Computed values

Within DFT (PBEsol), monoclinic ordered Hf0.5Ti0.5Au (C2/m) is found to have a ΔH_mix relative to TiAu (Pmma) and HfAu (Pmma) of -6.454 meV/atom, a ν_VRH of 0.383, an isotropic aggregate V_P of 3.818 km/s, a speed of sound (shear waves, polycrystal) of 1.660 km/s and a θ_D from the mean sound velocity of 214.0 K.

Within PET-MAD-S 1.6+D3(BJ) (machine-learned potential), Mo5Se8Te2 (Cm) is found to have a cell volume per atom of 22 Å³ per atom.